First-principles data

[DFT (r2SCAN)] Ti solute atom at the [1-10]-axis Σ11 symmetric tilt CSL boundary on the (113) plane of fcc Al, solute swapped for an Al atom 2.5 Å from the plane of the boundary, one per 0.93 nm² of boundary area (remark: this method missed its lab check; may depend on the cell's size): impurity segregation energy with respect to the substitutional position in bulk Al (negative = attractive) = -0.01 eV